Simulation summary

Compound; Symmetry; Theory; Remark; Hole mass (harmonic mean over directions) [m_e]
RbYF4; R-3m; DFT (PBEsol); doubtful; 4.978